First-principles data

When the (F_i–O_i) defect complex in 4H-SiC (P63mc) (4H polytype, charge 0, spin 1/2, about Cs symmetry, nucleus: C with 4 Si at 1.89 to 1.91 Å, 2.79 Å from the atom with the most spin) is calculated with HSE (remark: this charge is never the stable one), the isotropic ¹³C hyperfine coupling a is 62.9 MHz, the axial ¹³C hyperfine coupling b (A∥ = a + 2b) is 8.47 MHz, the net spin on the atom (in its Voronoi cell) is 0.088 electrons, the net s spin on the atom (in its PAW sphere) is 0.010 electrons and the net p spin on the atom (in its PAW sphere) is 0.046 electrons.